Calculated properties

Formula & Space group & Case & Method & Remark & Formation energy [eV] \\
\hline
Ag$_4$GeSb$_3$Te$_8$ & R$\bar{3}$m & neutral Ag vacancy (V$_{\mathrm{Ag}}$) (site 1 of 2), pure-element reservoirs, 32-atom supercell & r²SCAN & - & 0.14 \\
β-PtO2 & Pnnm & neutral O vacancy, 24-atom cell, O-rich & r²SCAN & - & 2.82 \\
As$_2$BaCuMg & I$\bar{4}$m2 & neutral Ba vacancy (V$_{\mathrm{Ba}}$), pure-element reservoirs, 25-atom supercell & MACE-MPA-0 (machine-learned potential) & - & 3.53 \\
Na2MgAlF7 & Imma & neutral F vacancy (next to 2 Mg), 44-atom cell, from the pure elements & GGA-PBEsol & - & 6.54 \\
NbRuCoNi & Pmmm & neutral Co vacancy, 32-atom cell, from the pure elements & r²SCAN & doubtful & 1.90 \\
CHf$_4$N$_5$Ti$_2$ & P3m1 & neutral Hf vacancy (V$_{\mathrm{Hf}}$) (site 4 of 4), pure-element reservoirs, 48-atom supercell & HSE & doubtful: it includes the strain energy of another functional's geometry & 5.33 \\
AgBa$_2$Sr & R3m & neutral H interstitial (H$_{\mathrm{i}}$), pure-element reservoirs, 28-atom supercell & MACE-MPA-0 (machine-learned potential) & - & -0.92 \\
Ba3Fe2PbO9 & P-3m1 & neutral O vacancy (next to 2 Fe), 30-atom cell, from the pure elements & HSE & doubtful: it includes the strain energy of another functional's geometry & -0.26 \\
La$_2$NiO$_6$Ti & R$\bar{3}$ & neutral O vacancy (V$_{\mathrm{O}}$), pure-element reservoirs, 30-atom supercell & HSE & not the ground state; doubtful: it includes the strain energy of another functional's geometry & 5.51 \\
Zn2GeO4 & R-3 & neutral O vacancy (site 2 of 4), 42-atom cell, from the pure elements & r2SCAN+D3(BJ) & - & 4.11 \\
In$_2$MgO$_6$V & R3 & neutral antisite vanadium on the Mg sublattice, pure-element reservoirs, 40-atom supercell & N12 & doubtful: it includes the strain energy of another functional's geometry & 1.23 \\
Ga$_3$In$_2$PSb$_4$ & Cm & neutral Ga vacancy (V$_{\mathrm{Ga}}$) (next to 3 P and 1 Sb), pure-element reservoirs, 30-atom supercell & PET-OMat-S+D3(BJ) (machine-learned potential) & - & 2.24 \\